DFT results

Q: What does HSE06 give for a Fe substitutional on Zr (FeZr) in monoclinic ZrO₂ [P2₁/c, monoclinic] (charge -2, spin 2, about C1 symmetry, nucleus: O with 3 Zr at 2.10 to 2.18 Å, 2.47 Å from the atom with the most spin)?
A: The spin-up minus spin-down p occupation in the atom's PAW sphere is 0.015 electrons.

Q: What does HSE06 give for an In substitutional on Hf neighboring a F substitutional on O (InHf–FO) in monoclinic HfO₂ [P2₁/c, monoclinic] (charge +1, spin 1/2, on the O site with 3 Hf at a mean 2.08 Å, about C1 symmetry, nucleus: O with 2 Hf at 2.14 to 2.26 Å and 1 In at 2.20 Å, with the most spin)?
A: The spin-up minus spin-down p occupation in the atom's PAW sphere is 0.667 electrons.

Task: estimate the HSE06 result for a Zn substitutional on Al neighboring a C substitutional on O (ZnAl–CO) in sapphire (Al₂O₃) (charge +2, spin 1/2, about C1 symmetry, nucleus: O with 3 Al at 1.79 to 1.91 Å, 2.59 Å from the atom with the most spin).
Answer: spin-up minus spin-down p occupation in the atom's PAW sphere 0.034 electrons

Task: estimate the HSE06 result for Hf on Al's site next to a vacancy of Al in wurtzite AlN [P63mc] (charge 0, spin 1, about Cs symmetry, nucleus: N with 2 Al at 1.81 Å and 1 Hf at 1.95 Å, 3.31 Å from the atom with the most spin).
Answer: spin-up minus spin-down p occupation in the atom's PAW sphere 0.031 electrons

Q: What does HSE06 give for a Pb substitutional on Si (PbSi) in β-Si₃N₄ (charge -1, spin 1/2, about Cs symmetry, nucleus: N with 2 Si at 1.66 Å and 1 Pb at 2.12 Å, 2.12 Å from the atom with the most spin) (remark: this charge is never the stable one)?
A: The spin-up minus spin-down p occupation in the atom's PAW sphere is 0.073 electrons.

Q: What does HSE06 give for a Fe substitutional on Ga neighboring a C substitutional on O (FeGa–CO) in β-Ga₂O₃ [C2/m, monoclinic] (charge +1, spin 2, on the Ga site with 6 O at a mean 2.00 Å and the O site with 3 Ga at a mean 1.87 Å, about Cs symmetry, nucleus: O with 3 Ga at 1.83 to 2.08 Å and 1 Fe at 2.10 Å, 2.1 Å from the atom with the most spin, mean of 2 alike) (remark: may be spin-contaminated)?
A: The spin-up minus spin-down p occupation in the atom's PAW sphere is 0.032 electrons.

Q: What does HSE06 give for an O vacancy (VO) in hexagonal La₂O₃ (charge -2, spin 1, on the O site with 4 La at a mean 2.39 Å, about C3v symmetry, nucleus: O with 4 La at 2.35 to 2.48 Å, 8.49 Å from the atom with the most spin)?
A: The spin-up minus spin-down p occupation in the atom's PAW sphere is -0.001 electrons.

Q: What does HSE06 give for Si on B's site next to a vacancy of N in BN [F-43m] (charge +1, spin 1/2, about Cs symmetry, nucleus: N with 4 B at 1.52 to 1.56 Å, 1.52 Å from the atom with the most spin, mean of 2 alike)?
A: The spin-up minus spin-down p occupation in the atom's PAW sphere is 0.021 electrons.

Q: What does HSE06 give for Mn on Ga's site in InGaZnO4 [P2/m] (Ga and Zn ordered in rows, charge -1, spin 5/2, about Cs symmetry, nucleus: O with 1 Ga at 1.84 Å, 2 Zn at 1.94 to 2.19 Å and 1 Mn at 2.07 Å, 2.07 Å from the atom with the most spin, mean of 2 alike)?
A: The spin-up minus spin-down p occupation in the atom's PAW sphere is 0.027 electrons.

Q: What does HSE06 give for an Os substitutional on Ti (OsTi) in tetragonal TiSrO₃ (charge +2, spin 1, about C1 symmetry, nucleus: O with 1 Os at 1.96 Å, 1 Ti at 1.98 Å and 2 Sr at 2.74 to 2.75 Å, 1.96 Å from the atom with the most spin) (remark: some of the distortion may be the host's own)?
A: The spin-up minus spin-down p occupation in the atom's PAW sphere is 0.073 electrons.

Q: What does HSE06 give for Ca on Y's site next to Hf on Y's site in cubic Y2O3 [Ia-3] (charge +1, spin 1/2, on the Y site with 6 O at a mean 2.28 Å and the Y site with 6 O at a mean 2.28 Å, about C1 symmetry, nucleus: O with 4 Y at 2.22 to 2.37 Å, 2.99 Å from the atom with the most spin)?
A: The spin-up minus spin-down p occupation in the atom's PAW sphere is 0.037 electrons.

Q: What does HSE06 give for Mn on Ga's site next to interstitial F in wurtzite GaN [P63mc] (charge +1, spin 1, about Cs symmetry, nucleus: N with 1 Mn at 1.90 Å and 3 Ga at 1.97 to 2.10 Å, 1.9 Å from the atom with the most spin, mean of 2 alike) (remark: may be spin-contaminated)?
A: The spin-up minus spin-down p occupation in the atom's PAW sphere is -0.161 electrons.

Task: estimate the HSE06 result for a Mg vacancy neighboring an Al substitutional on Mg (VMg–AlMg) in rock-salt MgO (charge 0, spin 1/2, about Cs symmetry, nucleus: O with 5 Mg at 2.14 to 2.22 Å, with the most spin) (remark: HSE06, which gave the structure, may spread the hole too far; its structure isn't quite that of the measured centre).
Answer: spin-up minus spin-down p occupation in the atom's PAW sphere 0.625 electrons

Task: estimate the HSE06 result for a Cr substitutional on Ti (CrTi) in anatase (TiO₂) (charge +2, spin 1, about Cs symmetry, nucleus: O with 1 Cr at 2.01 Å and 2 Ti at 2.13 to 2.24 Å, 2.01 Å from the atom with the most spin) (remark: a lower, rearranged state exists; the ground state is unsure).
Answer: spin-up minus spin-down p occupation in the atom's PAW sphere 0.702 electrons

Task: estimate the HSE06 result for a Tc substitutional on Ge (TcGe) in rutile GeO₂ (charge +1, spin 1, about C2h symmetry, nucleus: O with 3 Ge at 1.88 to 1.91 Å, 3.45 Å from the atom with the most spin, mean of 4 alike) (remark: the ground state is unsure).
Answer: spin-up minus spin-down p occupation in the atom's PAW sphere 0.006 electrons

Q: What does HSE06 give for an Y substitutional on Hf neighboring an Al substitutional on Si (YHf–AlSi) in hafnon (HfSiO₄) (charge -1, spin 1/2, about Cs symmetry, nucleus: O with 1 Si at 1.63 Å and 2 Hf at 2.11 to 2.29 Å, 2.73 Å from the atom with the most spin, mean of 2 alike)?
A: The spin-up minus spin-down p occupation in the atom's PAW sphere is 0.030 electrons.